DFT results

Cs2MnVF6 [No. 187] / r2SCAN+U / crystallographic density Dx 4.72 g cm⁻³ / E_compound − E_competing phases 3 meV atom⁻¹